Task: estimate the harmonic transition-state theory on r2SCAN+rVV10//rev-vdW-DF2 result for the reaction CH3OH* → CH2OH* + H* on Rh(111) precovered with 11.9 F per nm² (1.01 nm² cell) (remark: the same calculation in rev-vdW-DF2 missed its lab check on clean surfaces' barriers; includes a transfer of charge that depends on the cell, and is probably overstated; the barrier may be too high, as the path starts above the reactants' lowest state; only an estimate, as no saddle converged; the slab's lower magnetic state isn't used).
Answer: log10 of the backward rate constant in s⁻¹ (300 °C, per site at unit coverages) 4.3

Task: estimate the harmonic transition-state theory on rev-vdW-DF2 result for the reaction Ni(EtCp)2* + O* → Ni(cyclo[C(CHCH3)CHCHCHCH])(EtCp)* + OH* on Ni(111) (remark: this method missed its lab check on barriers; an adsorbate's ring lies on the surface, and has nearly left its metal; the barrier may be too low, as DFT didn't follow the whole path).
Answer: log10 of the backward rate constant in s⁻¹ (300 °C, per site at unit coverages) -7.7

Q: What does harmonic transition-state theory on RPBE//rev-vdW-DF2 give for H2O* + I* → HI* + OH* on Al-terminated NiAl(100) (remark: no saddle was found on the path)?
A: The log10 of the backward rate constant in s⁻¹ (300 °C, per site at unit coverages) is 12.9.

Task: estimate the harmonic transition-state theory on optB88-vdW//rev-vdW-DF2 result for the reaction Ir(MeCp)(cod)* + O* → Ir(cyclo[C(CH2)CHCHCHCH])(cod)* + OH* on Ir(100) (cod: 1,5-cyclooctadiene) (remark: the same calculation in rev-vdW-DF2 missed its lab check on barriers; an adsorbate's ring lies on the surface, and has nearly left its metal).
Answer: log10 of the backward rate constant in s⁻¹ (300 °C, per site at unit coverages) -18.8

Task: estimate the harmonic transition-state theory on optB88-vdW//rev-vdW-DF2 result for the reaction Ti(cyclo[CCHCHCHCH])(CH3)2(Cp)* → Ti(CH3)2(Cp)* + cyclo[CCHCHCHCH]* on Si/Ti-terminated C54-TiSi2(131) (axes a < b < c) (remark: the same calculation in rev-vdW-DF2 missed its lab check on barriers).
Answer: log10 of the backward rate constant in s⁻¹ (300 °C, per site at unit coverages) -10.9

Q: What does harmonic transition-state theory on RPBE//rev-vdW-DF2 give for MoF6* + SiI3* → MoF5* + SiFI3* over the Si-terminated (10-11) surface of the hexagonal polymorph of MoSi2 (remark: the surface itself rearranges; a much lower path may exist; only an estimate, as no saddle converged; further bonds break past the saddle)?
A: The log10 of the backward rate constant in s⁻¹ (300 °C, per site at unit coverages) is -0.6.

Task: estimate the harmonic transition-state theory on RPBE//rev-vdW-DF2 result for the reaction of adsorbed MoF6 with adsorbed B to give adsorbed MoF5 and adsorbed BF on Mo(110) pre-covered with 23.2 B atoms per nm² (1.12 nm² cell) (remark: a ligand has nearly left the adsorbed molecule; the path's real top is probably higher; only an estimate, as no saddle converged).
Answer: log10 of the backward rate constant in s⁻¹ (300 °C, per site at unit coverages) 4.7

Task: estimate the harmonic transition-state theory on optB88-vdW//rev-vdW-DF2 result for the reaction Me-amd* → CH3NC(CH3)NCH2* + H* on Ru(10-15) precovered with 17.7 Si per nm² (1.35 nm² cell, Me-amd: N,N'-dimethylacetamidinate) (remark: the same calculation in rev-vdW-DF2 missed its lab check on clean surfaces' barriers; an adsorbed state may be short-lived; the surface itself rearranges; the layer rearranges into a lower form than its reference; the layer is metastable; a lower path, on which other bonds change too, may exist).
Answer: log10 of the backward rate constant in s⁻¹ (300 °C, per site at unit coverages) -5.5

Task: estimate the harmonic transition-state theory on optB88-vdW//rev-vdW-DF2 result for the dissociation of adsorbed AlH(CH3)2 into adsorbed Al(CH3)2 and H on Al/Sc-terminated Al3Sc(111) with 5.2 preadsorbed I atoms per nm² (1.16 nm² cell) (remark: the same calculation in rev-vdW-DF2 missed its lab check on clean surfaces' barriers; the layer rearranges into a higher form than its reference, and a lower one may exist).
Answer: log10 of the backward rate constant in s⁻¹ (300 °C, per site at unit coverages) 10.6

Q: What does harmonic transition-state theory on rev-vdW-DF2 give for HCN(ads) → CH(ads) + N(ads) on tetragonal WSi2(112) (Si termination, N precoverage 12.1 nm⁻²) (1.24 nm² cell) (remark: this method missed its lab check on clean surfaces' barriers; the surface itself rearranges; the layer rearranges into a higher form than its reference, and a lower one may exist; the layer has a lower arrangement that the search missed; the barrier may be too high, as the path starts above the reactants' lowest state; the saddle has no imaginary mode on a rigid slab; counts from the reactant's rearranged layer; the top may be too high, as its layer is in a higher form than the reactant's; may include a further rebuilding of the surface; a lower path, on which other bonds change too, may exist; the barrier may be too low, as DFT didn't follow the whole path)?
A: The log10 of the backward rate constant in s⁻¹ (300 °C, per site at unit coverages) is -6.5.

Q: What does harmonic transition-state theory on optB88-vdW//rev-vdW-DF2 give for Ru(PF3)2* → Ru(PF3)* + PF3* over CsCl-type RuSi(110) terminated by Ru and Si, Si precoverage 14.4 nm⁻² (0.97 nm² cell) (remark: the same calculation in rev-vdW-DF2 missed its lab check on clean surfaces' barriers; an adsorbed state may be short-lived; the barrier may be too high, as the path starts above the reactants' lowest state; the surface itself rearranges)?
A: The log10 of the backward rate constant in s⁻¹ (300 °C, per site at unit coverages) is 1.6.

Task: estimate the harmonic transition-state theory on rev-vdW-DF2 result for the reaction SiH3Cl* → SiH3* + Cl* on Si-terminated NbSi2(10-12) precovered with 3.9 N(CH3)2 per nm² (1.53 nm² cell) (remark: this method missed its lab check on clean surfaces' barriers; the surface itself rearranges; the layer rearranges into a higher form than its reference, and a lower one may exist; only an estimate, as no saddle converged).
Answer: log10 of the backward rate constant in s⁻¹ (300 °C, per site at unit coverages) 5.1